Calculated properties

Crystal	Space group	Case	Functional	Remark	Activation energy for P-vacancy-mediated diffusion at equilibrium under Mo-rich conditions, referenced to the most stable site [eV]	Q (V_P mechanism, equilibrium, P-rich, from the most stable site) [eV]
MoP	P-6m2	dissolved Si, rich limits set by the pure elements or spontaneous vacancies, ignoring other compounds	DFT-r2SCAN	this method missed its lab check	3.77	5.19